Calculated properties

formula & space group & system & theory & remark & result \\
\hline
β-Si3N4(0001) with 6.0 NH2 and 6.0 NH per nm² & - & band of the antisymmetric N-H stretch of hydrogen-bonded NH2 bonded to Si (one mode per cell) at the reacting site before the step N-MoF5* + NH3 → N-MoF4(NH2)* + HF (earlier: MoF6 binds at N-H and loses F as HF; one surface proton had also moved), 1.5 nm² cell & GGA-PBEsol & not checked against measurements & infrared intensity (per cell, field normal to the surface) 18 km/mol \\
amorphous InGaZnO4 & - & O atom (bonded to 1 In, 1 Ga and 1 Zn; 3.41 Å from the defect) at interstitial H (charge -1; as a hydroxyl; nearest metals Zn at 2.3 Å, Zn at 2.5 Å, Zn at 2.6 Å, In at 2.7 Å and Ga at 3.3 Å) & HSE06 on r2SCAN geometries & such values missed their lab check; a learned potential made the glass; it may ionize in a larger cell; metals trap two of the electrons, and in HSE06 such forms are almost never as stable as charge +1 & quadrupole coupling C_Q of ¹⁷O 4.81 MHz \\
gas-phase dissociative electron attachment e⁻ + SiF(OEt) → Si(OEt) + F⁻ & - & - & r2SCAN-D4//ωB97X-D3(BJ) & not checked against measurements & thermochemical threshold energy at 0 K 3.11 eV \\
NH3/RuO2(110), clean surface & - & undissociated, 0.85 molecules/nm² & r2SCAN+rVV10 & this method missed its lab check; the slab's magnetism is unchecked; the slab's magnetism is probably much exaggerated & adsorption energy (negative if bound) -1.95 eV \\
gaseous AsH3⁺ & - & doublet, cation of: arsine & ωB97X-D3(BJ) & - & harmonic wavenumber (mode 1 of 6 in ascending order) 722 cm-1; harmonic wavenumber (mode 2 of 6 in ascending order) 943 cm-1; harmonic wavenumber (mode 3 of 6 in ascending order) 943 cm-1; harmonic wavenumber (mode 4 of 6 in ascending order) 2340 cm-1; harmonic wavenumber (mode 5 of 6 in ascending order) 2397 cm-1; harmonic wavenumber (mode 6 of 6 in ascending order) 2397 cm-1 \\
MgO (magnesium oxide) & Fm-3m & arsenic-on-magnesium substitution, charge state +3 & HSE & - & distance from As to O (the 6 nearest O) 1.86 Å; stretching force constant between As and O (the 6 nearest O) 6.7 eV/Å² \\
Nd-doped rocksalt AlN with 8.33% of the cation sites substituted & - & no applied stress, one SQS realization with cell contents Al44Nd4N48 & r2SCAN+rVV10 & not checked against measurements & lattice constant a 4.192 Å \\
the gas-phase reaction CoCl2(SMe2) → CoCl2 + Me2S & - & - & a collision-limit estimate on ωB97M(2)//PBE0-D3(BJ) & not checked against measurements & log10 of an upper bound on the high-pressure rate constant in s⁻¹ (200 °C) 6.3; log10 of an upper bound on the high-pressure rate constant in s⁻¹ (300 °C) 8.1; log10 of an upper bound on the high-pressure rate constant in s⁻¹ (400 °C) 9.3 \\
dissociation of adsorbed SiCl3CH3 into adsorbed SiCl2CH3 and Cl on Ni(111) & - & - & r2SCAN+rVV10//rev-vdW-DF2 & the same calculation in rev-vdW-DF2 missed its lab check & activation barrier from the adsorbed reactant 0.38 eV; energy of the transition state relative to the gas-phase reactant -0.24 eV \\
the gas-phase dissociation MgHEt⁺ → MgH + C2H5⁺ & - & - & ωB97M-V//ωB97X-D3(BJ) & not checked against measurements & dissociation energy at 0 K 2.46 eV \\
bare NiAl(110) & - & Si atom (bonded to H and 3 C) of intact adsorbed SiHMe3, coverage 1.08 per nm² & r2SCAN+rVV10 & - & bond length Si-H 1.54 Å; bond length Si-C 1.86 Å; height above the adsorbate-free surface's top heavy atom 3.2 Å \\
wurtzite-structure GaN with 25% of its cation sites occupied by Yb & - & zero pressure, one Ga36Yb12N48 SQS, single-domain state & r²SCAN & the same calculation in r2SCAN+rVV10 missed its lab check & piezoelectric constant d33 9.8 pm/V; piezoelectric constant d31 -4.2 pm/V; piezoelectric constant d15 -3.8 pm/V; piezoelectric constant d33,f of a clamped film (along c) 6.00 pm/V \\
bare Ru(0001) surface & - & (1-ethyl-1,4-cyclohexadiene)(ethylbenzene)ruthenium adsorbed on a full inhibitor layer of butanethiol (bound by BuSH → C4H9S* + ½ H2; 5.7 per nm²), A = 1.57 nm² per cell & optB88-vdW//r2SCAN+rVV10 & not checked against measurements & molecular adsorption energy (negative if bound) -0.76 eV \\
Sc-doped polar orthorhombic ZrO2 (Pca2₁) with Sc on 18.8% of cation sites and charge-compensating vacancies on 4.69% of O sites & - & stress-free, one Zr26Sc6O61 SQS, monodomain, 1 = long axis, 3 = polarization direction with fluorite as the nonpolar reference & r2SCAN+rVV10 & a more distorted form of the stress-free polar phase is lower & clamped-ion elastic constant C33 427 GPa \\
wurtzite-structure GaN with 8.33% of its cation sites occupied by Nd & - & no applied stress, one SQS realization with cell contents Ga44Nd4N48 & r2SCAN+rVV10 & - & density 6.266 g/cm³; effective polar phonon frequency (perpendicular to c) 522 cm-1; effective polar phonon frequency (along c) 489 cm-1 \\
protolytic elimination of HF from TaF5 + HCOOH to form Ta(HCOO)F4 in the gas phase & - & - & ωB97M-V//ωB97X-D3(BJ) & - & Eckart tunneling factor at the highest transition state (100 °C) 1; Eckart tunneling factor at the highest transition state (200 °C) 1; Eckart tunneling factor at the highest transition state (300 °C) 1; Eckart tunneling factor at the highest transition state (400 °C) 1 \\
wurtzite AlN with Mg on 16.7% of the cation sites and Ta on 8.33% of the cation sites & - & (0001) film at -3% biaxial strain, one quasi-random Al36Mg8Ta4N48 cell & r²SCAN & not checked against measurements & longitudinal sound speed along c at open circuit 9.56 km/s \\
orthorhombic antipolar Hf0.5Zr0.5O2 (space group No. 61, Pbca) containing cerium on 6.25% of its cation sites & - & coherent with the (111) plane of the polar phase at -1% biaxial strain, in its own most stable orientation, one SQS supercell (Hf15Zr15Ce2O64) & r2SCAN+rVV10 & - & effective coordination number of Ce 6.8; mean bond length of Ce 2.255 Å; effective coordination number of Hf 6.9; mean bond length of Hf 2.132 Å; effective coordination number of Zr 6.8; mean bond length of Zr 2.145 Å \\
H in-diffusion at Co/Si-terminated CoSi(100) & - & starting at the energetically preferred surface site and ending at the preferred site in the first 2.15 Å below the surface, 1.3 H atoms/nm² & rev-vdW-DF2 & not checked against measurements & overall barrier (without zero-point energy) 0.98 eV; zero-point correction to the barrier 0.02 eV; rate prefactor (300 °C) 7.8e+12 s⁻¹ \\
hydroxylated m-HfO2(-111) with 2.3 terminal and 2.3 bridging OH groups per nm² & - & reaction O-H* + HfCl4 → O-HfCl3* + HCl (first ligand exchange), A = 1.31 nm² per surface cell & ωB97M-V//r2SCAN+rVV10 & not checked against measurements & reaction energy (from the separated reactants to the separated products) -2.02 eV; reaction energy (from the separated reactants to the adsorbed products, before desorption) -2.34 eV; desorption energy of the gaseous product 0.32 eV \\
polar orthorhombic (Pca21) Hf0.5Zr0.5O2 with Ti on 6.25% of the cation sites & - & (111) film at +3% biaxial strain, one quasi-random Hf15Zr15Ti2O64 cell, uniform polarization reversal through the tetragonal structure & DFT-LDA & the same calculation in r2SCAN+rVV10 missed its lab check; real films switch at far lower fields & intrinsic coercive field from the path's steepest slope (forward) 7.0 MV/cm; intrinsic coercive field from the path's steepest slope (backward) 6.7 MV/cm \\
gaseous Nb(NtBu)Cl3 & - & name: (tert-butylimido)trichloroniobium & ωB97M-V//ωB97X-D3(BJ) & not checked against measurements & vertical ionization energy 9.92 eV; adiabatic ionization energy 9.38 eV; vertical electron affinity 1.17 eV; adiabatic electron affinity 1.78 eV; anion vertical detachment energy 2.25 eV \\
the reaction Ti(N(CH3)2)2(NH3)Cl* → Ti(N(CH3)2)2Cl* + NH3* on N/Ti-terminated TiN(100) & - & - & RPBE//rev-vdW-DF2 & no saddle was found on the path & energy of the proposed path's top above the adsorbed reactant 0.51 eV \\
bare Ir(111) & - & C atom (in C14H17Ru; bonded to H, 2 C and Ru; one of 4 alike) of reacted Ru(EtCp)2 (split into C14H17Ru (on Ir) and H (on Ir)), coverage 0.98 per nm² & r2SCAN on r2SCAN+rVV10 geometries & other products may be lower & Bader charge of C (ground state) -0.11 e; range of the initial-state C 1s shifts over the like atoms (highest less lowest) 0.15 eV \\